formula; symmetry; method; result
monoclinic C15H16Cl4S2Sn; C2/c; r2SCAN+rVV10; "C–H nearest-neighbor distance 1.08 angstrom; shortest C–C bond length 1.39 angstrom; C–S nearest-neighbor distance 1.77 angstrom; Sn–Cl nearest-neighbor distance 2.41 angstrom"
orthorhombic Al4RhMg; Pmma; r2SCAN; "Rh–Al nearest-neighbor distance 2.40 angstrom; Mg–Rh nearest-neighbor distance 2.63 angstrom"
orthorhombic SnCoY; Pnma; r2SCAN; "Co–Sn nearest-neighbor distance 2.65 angstrom; Y–Co nearest-neighbor distance 2.98 angstrom"
orthorhombic WVP2; Pmc21; r2SCAN; "V–P nearest-neighbor distance 2.36 angstrom; W–P nearest-neighbor distance 2.41 angstrom"